First-principles data

- NbHf2CN2 (I4mm, No. 107): DFT-LDA density of states within about 0.2 eV of the Fermi level 0.292 states/eV per atom
- W2Nb2CN (P4mm, No. 99): DFT (r2SCAN) density of states within about 0.2 eV of the Fermi level 0.310 states/eV per atom
- Ga3Ti (P4/mmm, No. 123): DFT (r2SCAN) density of states within about 0.2 eV of the Fermi level 0.599 states/eV per atom, mean Fermi velocity 4.918 10⁵ m/s, Drude plasma energy (mean over directions) 5.416 eV, Drude plasma energy (in the basal plane) 5.516 eV, Drude plasma energy (along c) 5.211 eV, resistivity times mean free path, ρλ (mean over directions) 10.02 10⁻¹⁶ Ω m²
- full-Heusler SnNi2Sc: DFT (r2SCAN) density of states within about 0.2 eV of the Fermi level 0.600 states/eV per atom, mean Fermi velocity 3.911 10⁵ m/s
- NiYBC (P4/nmm, No. 129): DFT (PBE) density of states within about 0.2 eV of the Fermi level 0.190 states/eV per atom
- NiSi2 (Fm-3m), at 6 GPa: DFT-LDA density of states within about 0.2 eV of the Fermi level 0.286 states/eV per atom, mean Fermi velocity 6.482 10⁵ m/s
- NbTa2CN2 (Amm2, No. 38): DFT (PBE) density of states within about 0.2 eV of the Fermi level 0.243 states/eV per atom
- AlZr3 (Pm-3m, No. 221), at 4 GPa: DFT (PBEsol) density of states within about 0.2 eV of the Fermi level 0.691 states/eV per atom, mean Fermi velocity 3.601 10⁵ m/s, Drude plasma energy (mean over directions) 3.938 eV, resistivity times mean free path, ρλ (mean over directions) 14.07 10⁻¹⁶ Ω m²